First-principles data

triclinic MnSb2F12 (001) (space group P-1), F-terminated, with F, F and Sb beneath by r2SCAN+U+rVV10 => μ_loc (topmost Mn atoms) 4.28 μ_B
orthorhombic MnSiN2 (100) (space group Pna21), N-terminated, with MnSi beneath by r²SCAN => μ_loc (topmost Mn atoms) 3.67 μ_B
MgRhTeO6 (space group P-31c), (10-10) surface, ending in TeO2 (out of RhTeO4) over RhO2 (out of RhTeO4) and Mg2O4 by r²SCAN => μ_loc (topmost Rh atoms) 0.52 μ_B
triclinic SrFe2(P2O7)2 (112) (space group P-1), O-terminated, with a half layer of O and O beneath by r2SCAN+U => μ_loc (topmost Fe atoms) 3.86 μ_B
chi-Fe5C2 (100), terminated by a half layer of Fe, with Fe and C beneath by r²SCAN => μ_loc (topmost Fe atoms) 2.46 μ_B
monoclinic Mn(SeO3)2 (001) (space group P21/c), terminated by a half layer of Mn, with O beneath by r2SCAN+U => μ_loc (topmost Mn atoms) 3.22 μ_B
Co-åkermanite (Ca2CoSi2O7), (110)-oriented surface, terminated by a half layer of Co, with 2 O beneath by r2SCAN+U => μ_loc (topmost Co atoms) 2.54 μ_B
monoclinic Mn3Pd7 (100) (space group C2/m), Pd-terminated, with Mn beneath by r²SCAN => μ_loc (topmost Mn atoms) 4.28 μ_B
tetragonal Mn3Ge (101) (space group I4/mmm), terminated by a half layer of Mn, with Mn and Ge beneath by r²SCAN => μ_loc (topmost Mn atoms) 4.11 μ_B
rhombohedral Ba2CoB6O12 (01-12) (space group R-3), terminated by O (out of BO), with Ba, B (out of BO) and O beneath by r2SCAN+U => μ_loc (topmost Co atoms) 2.58 μ_B
monoclinic MnTa2Se4 (20-1) (space group C2/m), Se-terminated, with Se and Ta beneath by r²SCAN => μ_loc (topmost Mn atoms) 4.31 μ_B
orthorhombic BaSrMnSe3 (101) (space group Pnma), Sr-terminated, with 2 Se and BaSe beneath by r2SCAN+rVV10 => μ_loc (topmost Mn atoms) 4.12 μ_B
triclinic CrVMoO7 (011) (space group P-1), O-terminated, with O, V and O beneath by r2SCAN+U => μ_loc (topmost Cr atoms) 2.27 μ_B
tetragonal Ti5RhSb2 (100) (space group I4/mcm), Ti-terminated, with Sb beneath by r²SCAN => μ_loc (topmost Ti atoms) 0.58 μ_B
perovskite YCrO3 (121), O-terminated, with 3 O beneath by r2SCAN+U => μ_loc (topmost Cr atoms) 2.28 μ_B
ZrCoSi (space group Pnma), (101) surface, ending in Zr2Si over Co by r²SCAN => μ_loc (topmost Co atoms) 0.20 μ_B